Calculated properties

1. sulvanite-type Cu3TaSe4 (P-43m): r²SCAN+rVV10 atomic volume 22 Å³/atom